DFT results

freestanding (-111)-oriented monoclinic Hf0.5Zr0.5O2 (P21/c) thin film with a thickness of 6 cation layers, Hf and Zr in alternate planes, bare, doped with 1 Ce for Hf per 44 Å² cell, dopants in the middle layers
functional: PBEsol on r2SCAN+rVV10 geometries
remark: not checked against measurements
ΔE_sol per Ce, C1 CeO2 → m-HfO2: 0.833 eV per Ce
absolute change on doping in the vacuum-level difference between the two faces: 0.08 eV